First-principles data

r²SCAN+rVV10 gives Cl8 H2 K1 P1 (P-1) a formation energy of -0.98 eV per atom. HSE06 predicts that Sr5Ag2O8 (I4/mmm) has a theoretical band gap of 2.32 eV.